t-hafnium oxide (100) surface, 3.6-Å-thick slab | revPBE | ionization energy 6.02 eV
1T-SnSe2 (P-3m1), sheet, 4 layers | MS2 | ionization energy 6.18 eV
AlIn7Ga4Te2Se10, nanosheet | HSE06 (remark: doubtful) | ionization energy 6.24 eV
Bi2Sb2S3Te2Se (Cm, monoclinic), nanosheet, thickness 1 layer | RPBE+D3 (remark: doubtful) | ionization energy 4.83 eV